DFT results

formula	system	method	result
gaseous SeCl(OtBu)⁻	doublet, anion of: (tert-butoxo)chloroselenium	ωB97X-D3(BJ)	q_Hirshfeld(Se) -0.04 e; q_Hirshfeld(Cl) -0.62 e; Hirshfeld partial charge of the tert-butoxo ligand -0.34 e; Se Hirshfeld spin population 0.75; Cl Hirshfeld spin population 0.09; OtBu Hirshfeld spin population 0.16
gaseous Se(NEtMe)2⁻	doublet, in loosely held pieces, anion of: bis(ethylmethylamido)selenium	ωB97X-D3(BJ)	q_Hirshfeld(Se) -0.47 e; Se Hirshfeld spin population 0.02